Calculated properties

hexagonal perovskite barium nickelate, point defect Mo_Ni, dopant: Mo, 25% by hybrid DFT (HSE06) -> lattice parameter along the a axis 5.721 angstrom, c 4.955 angstrom, average distance from the dopant site to its 6 nearest neighbors 1.918 angstrom, volume change per atom 6.593 %
silicon dioxide in Ama2, point defect N_O (site 3 of 3), site fraction 1/24 by DD-r2SCANH (remark: doubtful) -> calculated largest spacing between adjacent energy levels near the Fermi level 6.859 eV [lab value: undoped SiO2 (phase not stated): band gap 9.0 eV (300 K)]
Rh₄Ni(100) surface in I4/m, 8.8 Å thin film by r2SCAN+rVV10 -> workfunction 4.76 eV
ZrTi₂TaN₄ in P2/m by DFT (PBEsol) -> electronic DOS in a window of about ±0.4 eV centered on the Fermi energy 0.397 states/eV per atom
TiSnPt2Se8 in P3m1, neutral Ti-on-Pt antisite (site 1 of 2), 36-atom cell, from the pure elements by HSE06+D3(BJ) (remark: doubtful: it includes the strain energy of another functional's geometry) -> E_form -1.70 eV
TaNbSn in I4mm, neutral Ta vacancy, 27-atom cell, from the pure elements by SevenNet-l3i5 (machine-learned potential) -> E_form 0.81 eV
tantalum tetratelluride in C2/c, point defect Ni_Ta, site fraction 1/6 by OFR2 (remark: doubtful: it includes the strain energy of another functional's geometry) -> substitution energy E_sub 2.01 eV
Ti3Zn2N in P4132, (001) surface, 5.1 Å film by DFT (r2SCAN) -> surface formation energy 2.29 J m⁻²
Ca2RuPt3Si4 in P-4m2 by DFT (PBEsol) -> electronic DOS in a window of about ±0.4 eV centered on the Fermi energy 0.380 states/eV per atom
CdZn2O3 in P21, neutral O interstitial, 24-atom cell by GW (G0W0 from PBEsol) -> calculated largest spacing between adjacent energy levels near the Fermi level 1.223 eV, calculated energy gap between occupied and unoccupied states 1.223 eV
Cs₂PdTeO₆ in P3̄m1, neutral point defect Krᵢ, 30-atom supercell, elemental reference states by r2SCAN+rVV10 (remark: doubtful: it includes the strain energy of another functional's geometry) -> E_form 1.96 eV
L12 Ni₃Fe, point defect Ge_Ni, site fraction 1/24 by optB86b-vdW (remark: doubtful: it includes the strain energy of another functional's geometry) -> substitution energy E_sub -0.06 eV
Sr₂IrPdO₆ in P1̄, neutral point defect Liᵢ, 30-atom supercell, elemental reference states by DFT (r2SCAN) -> E_form -2.71 eV
RbK₃Au₂P₂ in Pm, point defect Ba_K (site 2 of 3), site fraction 1/12 by DFT (PBEsol) (remark: doubtful) -> substitution energy E_sub -0.20 eV
SrCa₂Au₃(101) surface in P4/mmm, 6.9 Å thin film by MS-B86bl -> electronic DOS in a window of about ±0.2 eV centered on the Fermi energy 0.512 states/eV per atom
La₃MnAlS₇ in P6₃ by hybrid DFT (HSE06) (remark: not the ground state) -> lattice parameter along the a axis 10.22 angstrom, c 6.111 angstrom [lab value: a = 10.224, c = 6.02 Å]